DFT results

With PET-OMAD-S (machine-learned potential), we obtain for Cd4SSe2Te (Amm2) an arithmetic mean of the Voigt and Reuss shear moduli of 14.19 GPa, an E_VRH of 38.86 GPa, a polycrystalline Poisson's ratio ν (Hill average) of 0.369, a longitudinal wave velocity of the polycrystalline aggregate of 3.508 km/s, a transverse wave speed c_T in a polycrystalline solid of 1.599 km/s and a Debye characteristic temperature from elastic data of 175.3 K.
Calculations on Hf4N4At3Br (Fmm2) with rVV10 yield an arithmetic mean of the Voigt and Reuss shear moduli of 27.38 GPa, an E_VRH of 67.94 GPa, a highest Γ-point phonon frequency of the simulation cell of 747.1 cm-1, an enthalpy of mixing ΔH_mix from the Pmmn end members HfNAt and HfNBr of 1.151 meV atom⁻¹ and a polycrystalline Poisson's ratio ν (Hill average) of 0.241.